## CdMe2 adsorbed on α-cristobalite SiO2(101) with 4.9 single silanols per nm², associative (non-dissociative) adsorption at 0.61 nm⁻²
r2SCAN+rVV10 results
shortest bond from adsorbate Cd to surface O: 2.63 Å
largest change in Cd-C bond length on adsorption: 0.024 Å